## a free-standing (0001) film of 4 cation layers cut from hexagonal (P-3m1) La2O3, indexed on a 3.9 × 3.9 × 6.1 Å cell, 2×2 cell, with 1 × (O replaced by 2 F) on each face per 53 Å² cell
r2SCAN+rVV10 results
remark: not checked against measurements; it may have no barrier to the lower form; only metastable
mean bond length of F bound to 3 cations (at the face with the higher vacuum level): 2.54 Å
mean Bader charge of F bound to 3 cations (at the face with the higher vacuum level): -0.82 e
mean bond length of O bound to 3 cations (at the face with the higher vacuum level): 2.33 Å
mean Bader charge of O bound to 3 cations (at the face with the higher vacuum level): -1.36 e
mean bond length of O bound to 4 cations (at the face with the higher vacuum level): 2.41 Å
mean Bader charge of O bound to 4 cations (at the face with the higher vacuum level): -1.35 e

## hydroxylated (101) surface of α-cristobalite SiO2, 4.9 OH nm⁻², all single silanols, reaction O-Mo(NtBu)2(NMe2)* + H2O → O-Mo(NtBu)(NHtBu)(NMe2)(OH)* (addition across a double bond; following O-H* + Mo(NtBu)2(NMe2)2 → O-Mo(NtBu)2(NMe2)* + HNMe2; the grafted Mo is bonded to one O of the surface), 1.63 nm² supercell
HSE06-D3(BJ)//r2SCAN+rVV10 results
remark: not checked against measurements
activation barrier (from the adsorbed state): 0.73 eV
transition-state energy (relative to the separated reactants): 0.01 eV
reverse barrier: 0.38 eV

## amorphous InGaZnO4 generated with a cooling rate of 3 K/ps, O atom (bonded to 4 In; 3.57 Å from the defect) at an O vacancy holding two H (charge 0; as two H on metals; the missing O was bonded to 2 In and 2 Zn; nearest metals In at 2.0 Å, Zn at 2.0 Å, Zn at 2.2 Å, In at 2.7 Å and Ga at 3.3 Å)
HSE06 on r2SCAN geometries results
remark: such values missed their lab check; a learned potential made the glass
quadrupole coupling C_Q of ¹⁷O: 1.27 MHz

## NiSi(010) surface step SiCl3CH3(ad) → SiCl2CH3(ad) + Cl(ad) (Ni/Si-terminated, cell edges b < a < c)
RPBE//rev-vdW-DF2 results
remark: the reactant is unbound in this method, so this means little
activation barrier from the adsorbed reactant: 1.21 eV

## SiO2 on Si0.5Ge0.5(001) biaxially strained to the Si lattice constant, interstitial H (charge +1; 8.3 Å into the Si0.5Ge0.5 from the interface; nearest its centre are H at 0.0 Å, Si at 1.6 Å and Ge at 1.7 Å) in a stack
PBEsol on HSE06 geometries results
remark: atoms' shifts narrowly missed their lab check; one small model of the interface; the alloy is an ordered stand-in
initial-state Ge 2p binding-energy shift caused by the defect (one atom 4.2 Å from the defect's centre): 0.26 eV

## interstitial H near the interface of orthorhombic HfO2(100) on amorphous SiO2, 2.8 Å into the amorphous SiO2 from interface 2, bonded to 1 O at charge +1, bonded to 1 Hf + 1 Si at charge -1, Fermi level at the VBM of orthorhombic HfO2, against H2 molecules
HSE06 results
remark: one site in one model; not checked against measurements
formation energy (charge 0): 2.27 eV

## β-Si3N4(0001) with 6.0 NH2 and 6.0 NH per nm², reaction N-Ta(NtBu)(NEt2)2* + N2H4 → N-Ta(NtBu)(NEt2)(NHNH2)* + HNEt2 (co-reactant's ligand exchange; following N-H* + Ta(NtBu)(NEt2)3 → N-Ta(NtBu)(NEt2)2* + HNEt2; the grafted Ta is bonded to one NH of the surface), 1.50 nm² cell
rev-vdW-DF2//r2SCAN+rVV10 results
remark: not checked against measurements; includes a rearrangement after desorption
desorption energy of the gaseous product: -0.34 eV

## ZrCl4 adsorbed on Cu(100), with half a layer of Cl in fourfold hollows (c(2×2)), coverage 0.99 per nm², intact
rev-vdW-DF2 results
remark: not checked against measurements
adsorption energy (negative if bound): -0.39 eV

## O-assisted conversion of cod* into cyclo[CH2CH2CHCHCH2CHCHCH]* + OH* on Rh(100), cod: 1,5-cyclooctadiene
RPBE//rev-vdW-DF2 results
remark: not checked against measurements
reaction energy (each species adsorbed separately): -0.58 eV

## zero-bias MIM junction of FE HfO2(001) (Pca2_1) with Mo(110) on both sides, 8 cation planes thick, bcc Mo strained to fit the film, abrupt single-domain model, polarization counted from cubic fluorite, with 1 O added for each outermost cation at its top interface, polarized away from the top interface
PBEsol with a finer k-mesh on r2SCAN+rVV10 geometries results
remark: not checked against measurements; an energy is sensitive to the k-mesh; includes any change in the interface's reconstruction
energy change from the stoichiometric interface (relative to O2 at 0 K, uncorrected): -3.79 eV per O added

## NH3 attack on a TaO(OH)2-OTaO(OH)2 cluster representing Ta2O5 with Ta–O bond rupture in aqueous medium, 3 additional explicit water molecules, 1 M etchant, pathway in which the metal first binds the incoming group
LC-ωPBE-D3(BJ)/SMD//B3LYP-D4 results
remark: this method missed its lab check; the change with temperature is unreliable; the metal has fewer neighbors than in many solids, so may react far more easily than its film; the metal may hold too few waters; ωB97M-V's barriers on metals are below measured ones; forms with a further bridge, which can be much lower, were left out
log10 of the Eyring rate per bond in s⁻¹ (80 °C, 1 mol/L of etchant): 2.5

## Ru(0001) clean surface, reaction TiCl4 → TiCl3* + Cl* (dissociative adsorption), 1.01 nm² supercell
rev-vdW-DF2//r2SCAN+rVV10 results
remark: r2SCAN+rVV10 missed its lab check on barriers; a higher saddle may lie on the way; other bonds change too; the saddle covers only a later part of the step; the saddle covers only part of the step
reverse barrier: 0.15 eV

## corundum (Al2O3), Al-site C neighboring Al-site Mg, charge +3, spin 3/2, about C1 symmetry, nucleus: Mg with 6 O at 1.94 to 2.11 Å, part of the defect, 3.57 Å from the atom with the most spin
PBEsol on HSE06 geometries results
remark: the ground state is unsure; the isotropic part lacks core polarization
isotropic ²⁵Mg hyperfine coupling a: -0.10 MHz
axial ²⁵Mg hyperfine coupling b (A∥ = a + 2b): -0.04 MHz

## Ti in P63/mmc, densely packed steps that alternate between A and B on the (0001) facet, one-layer steps of two kinds in turn on the unreconstructed vicinal (0 1 -1 11), 13.8 Å terraces, for the Ti atom having 11 neighbours within 3.41 Å
PBEsol results
outward displacement from the bulk site (normal to the vicinal surface): -0.17 Å
mean change in its bond lengths from the bulk: -2.2 %
centre of its occupied d states (relative to the Fermi level): -1.25 eV

## Sb on Si's site near the interface of Si4O5N2 on Si(001), 1.2 Å into the amorphous Si4O5N2 from interface 2, at a site bonded to 1 N + 3 O
TASK results
remark: one site in one model; not converged with the cell's size; the same calculation in HSE06 missed its lab check
transition level above valence band of Si (+1/0): 0.64 eV
transition level above valence band of Si (0/-1): 0.65 eV

## Ti2AlN in P63/mmc, Al-site Ga
PBEsol on r2SCAN geometries results
remark: not checked against measurements
solution energy (against bulk Ga and bulk Al): -0.19 eV

## C on Ga's site with added H near the interface of Al2O3 on cation-terminated In0.5Ga0.5As(001), d = 2.9 Å into In0.5Ga0.5As, measured from interface 1 (Al2O3 on the upper, cation-terminated (001) face of In0.5Ga0.5As)
r²SCAN results
remark: one site in one model; includes a wider rearrangement of the stack; the defect moves or rebonds away from this site; not checked against measurements
binding energy (positive if bound) relative to a free H atom (charge 0 before and after): 3.87 eV
binding energy (positive if bound) relative to a free H atom (charge -1 before and after): 2.92 eV
binding energy (positive if bound) relative to a free H atom (Fermi level at the VBM of In0.5Ga0.5As): 3.34 eV
binding energy (positive if bound) relative to a free H atom (Fermi level at mid-gap of In0.5Ga0.5As): 3.43 eV
binding energy (positive if bound) relative to a free H atom (Fermi level at the CBM of In0.5Ga0.5As): 3.53 eV

## fluorinated bixbyite-phase Y2O3(111), surface F density 9.3 nm⁻², etch step *YF2 + *O + HF(g) + HF(g) → *YF2-F + *O-H + HF(g) (HF splitting its H-F bond over YF2 and O, with a second HF as the proton's relay), one Y whose initial neighbour distances are O 2.20, O 2.22, O 2.28, O 2.33, F 2.29, F 2.38 Å, in a 1.94 nm² cell
r2SCAN+rVV10 results
remark: not checked against measurements; no saddle was found; the barrier from the intact adsorbed state is unknown; the surface has many forms, and lower ones may exist
activation barrier (from the start of the path): 0.00 eV
overall barrier (largest rise from any state to a later one, desorption included): 0.82 eV

## bare RuAl(110), ordered monolayer of the phosphonic acid C6H2F5O3P (R-PO(OH)2 → RPO3H* + ½ H2, R = pentafluorophenyl), 2.66 molecules per nm², 1 per cell
rev-vdW-DF2 results
remark: not checked against measurements; r2SCAN+rVV10's magnetism here may be an artefact
reaction energy per molecule (from the uncoated surface and the gas, negative if favourable): -2.11 eV
reaction energy per area (from the uncoated surface and the gas, negative if favourable): -5.6 eV/nm²
work function of the uncoated surface: 4.95 eV

## Ge(100)-(2×1) with two Cl atoms per dimer, one at each end, C atom (in C8H24HfN4; bonded to 3 H and N; C-N 1.45 Å; one of 6 alike) of reacted Hf(NMe2)4 (turned into C8H24ClHfN4 (with Cl from the slab, on Ge)), at a coverage of 0.78/nm²
r2SCAN on r2SCAN+rVV10 geometries results
remark: other products may be lower
Bader charge of C (ground state): 0.48 e
Bader charge of C (with the core hole, counting its charge): -0.72 e
adsorbate's gain of Bader electrons with the core hole (which overstates the charge transfer): 0.12
range of the initial-state C 1s shifts over the like atoms (highest less lowest): 0.60 eV

## amorphous In-Ga oxide (In:Ga = 2:1), O atom (bonded to 1 In and 2 Ga; 2.93 Å from the defect) at an O vacancy holding two H (charge +2; as one H on metal and a hydroxyl; the missing O was bonded to 4 In; nearest metals In at 2.1 Å, In at 2.2 Å, In at 2.5 Å, In at 2.6 Å and Ga at 3.6 Å)
r²SCAN results
remark: not checked against measurements; a learned potential made the glass; without the cell's charged background, about 0.2 eV higher per unit of positive charge; with the core hole its sign may differ
initial-state O 1s binding-energy shift (relative to its element's mean in the defect-free film): 0.40 eV
initial-state O 1s binding-energy shift (relative to the same atom without the defect): 0.27 eV

## reaction 1.723 W(s) + HCOOH(g) → 0.04255 W17O47(s) + WC(s) + H2(g)
optB88-vdW//rev-vdW-DF2 results
remark: not checked against measurements
electronic reaction energy: -3.01 eV
reaction free energy with each gas at 1 bar (200 °C): -2.86 eV
reaction free energy with each gas at 1 bar (300 °C): -2.78 eV
reaction free energy with each gas at 1 bar (400 °C): -2.71 eV

## amorphous In-Ga-Zn oxide (In:Ga:Zn = 1:1:2), O atom (bonded to 2 In and 1 Zn; to 3 In and 1 Zn without the defect; 2.65 Å from the defect) at two interstitial H from a split H2 (charge 0; as one H on metal and a hydroxyl; the metals nearest to either H are Zn at 1.6 Å, Zn at 2.5 Å, In at 2.6 Å, In at 2.6 Å and In at 2.8 Å)
r²SCAN results
remark: such values missed their lab check; a learned potential made the glass
quadrupole coupling C_Q of ¹⁷O: 4.19 MHz
field-gradient asymmetry η: 0.46

## Si vacancy near the interface of a SiO2 layer on 4H-SiC(1-100), in 4H-SiC, d = 5.6 Å from interface 2, site CN = 4 (C)
HSE06 results
remark: one site in one model; the defect moves or rebonds away from this site
net spin moment (charge state +1): 1 μB
shortest distance across the vacancy, C-C (charge state +1): 1.56 Å
largest Hirshfeld spin of one atom, on C (charge state +1): 0.48 μB

## F migration toward the Si-terminated (111) face of NiSi2 from below, F_sub → F_ads between lowest-energy sites, starting depth ≤ 2.58 Å, weakest-bound of 3 adatoms per cell (5.9 nm⁻²), the rest coadsorbed
BEEF-vdW + harmonic transition-state theory on rescaled rev-vdW-DF2 geometries and vibrations results
remark: not checked against measurements; a whole plane shifted sideways, so it may depend on the slab's size; the saddle leads to a state with another adatom moved
log10 of the rate constant in s⁻¹ (200 °C): 4.2
log10 of the rate constant in s⁻¹ (300 °C): 5.6
log10 of the rate constant in s⁻¹ (400 °C): 6.7

## Ru2Al3 in I4/mmm, Ru-site Ta
RPBE on r2SCAN geometries results
remark: not checked against measurements
solution energy (against bulk Ta and bulk Ru): 1.70 eV

## am-Ga2O3, Ga atom (neighbours O at 1.82, 1.84, 1.87 and 1.87 Å; nearest metal Ga at 3.09 Å; 4.13 Å from the defect) at an O vacancy holding one H (charge 0; as H on metal; the missing O was bonded to 3 Ga; nearest metals Ga at 1.7 Å, Ga at 2.5 Å, Ga at 2.7 Å, Ga at 3.2 Å and Ga at 3.7 Å)
HSE06 on r2SCAN geometries results
remark: a learned potential made the glass; this form is never the stable one in HSE06
net s spin on the atom (in its PAW sphere): 0.004 electrons
net p spin on the atom (in its PAW sphere): 0.003 electrons
net d spin on the atom (in its PAW sphere): 0.001 electrons

## rutile SnO2, Sn vacancy, spin state with total moment 1 μB for defect charge -1 and 2 μB for defect charge -2, metastable form of the defect at charge -1
HISS + one-dimensional multiphonon theory with HSE06 coupling results
remark: may be a broken-symmetry spin state; one charge is never the lowest (negative U); from an extrapolated curve; other routes probably dominate; such values missed their lab check badly, and real capture can be far faster
direct multiphonon capture cross-section at 300 K (hole capture at charge -2): 3.6e-17 cm²

## Ta(NMe2)5 adsorbed on bare monoclinic HfO2(001), coverage 0.95 per nm², reacted: split into TaC8H24N4 (on Hf and O) and C2H6N (on Hf), 1 Ta-N bond opened
r2SCAN+rVV10 results
remark: not checked against measurements; the clean slab may have lower forms; other products may be lower
reactive adsorption energy from the gas (negative if exothermic): -3.04 eV

## MoO2Cl2/SrO-terminated tetragonal SrTiO3(001) (clean), 0.83 intact molecules per nm²
ωB97M-V//r2SCAN+rVV10 results
remark: not checked against measurements; the real surface's reconstruction is left out
adsorption energy (negative if bound): -3.87 eV

## NiAl in Pm-3m, vacancy-assisted Ir migration, at a Ni lattice site with a paired Ni vacancy, rich limits bounded by the pure elements or by spontaneously forming vacancies, no competing compounds included
optB86b-vdW on r2SCAN geometries results
remark: the same calculation in r2SCAN missed its lab check; diffusion in real samples may be far faster
activation energy of diffusion with equilibrium vacancies (Ni-rich): 4.27 eV
activation energy of diffusion with equilibrium vacancies (Al-rich): 3.21 eV

## post-reactive complex for WHF5 + AlH3 → WH2F4 + AlH2F (ligand exchange, gas phase), spin singlet
ωB97X-D3(BJ) results
entropy at 298 K and 1 bar relative to the separated reactants: -161.3 J/(mol K)
F-Al distance (additional bond between the two reactants): 1.83 Å
F-Al Mayer bond order (additional bond between the two reactants): 0.59
total Hirshfeld charge on the first reactant's atoms: -0.10 e